Simulation summary

formula  system  functional  remark  result
gaseous Mo(iPrCp)2  name: bis(isopropylcyclopentadienyl)molybdenum  G0W0@ωB97X-D3(BJ)//ωB97X-D3(BJ)  not checked against measurements  binding energy of occupied level 25 (counted from the highest, with levels of like energy grouped) 19.5 eV; binding energy of occupied level 26 (counted from the highest, with levels of like energy grouped) 22.1 eV; binding energy of occupied level 27 (counted from the highest, with levels of like energy grouped) 22.2 eV; binding energy of occupied level 28 (counted from the highest, with levels of like energy grouped) 25.0 eV; binding energy of occupied level 29 (counted from the highest, with levels of like energy grouped) 26.6 eV
protolytic elimination of HCl from Mo(NH₂)₃Cl + NH₃ to form Mo(NH₂)₄ in the gas phase  -  PBE0-D3(BJ)//ωB97X-D3(BJ)  the same calculation in ωB97M-V missed its lab check on transition metals' reaction enthalpies  reaction enthalpy at 298 K 94.4 kJ/mol